(V_O + H) complex near the SiO2/Si0.5Ge0.5(001) interface with Si0.5Ge0.5 coherently strained to Si, 0.3 Å into the Si0.5Ge0.5 from interface 1 by TASK (remark: one site in one model; the same calculation in HSE06 missed its lab check) → transition level above valence band of Si0.5Ge0.5 (+1/0) 0.18 eV, transition level above valence band of Si0.5Ge0.5 (0/-1) 0.19 eV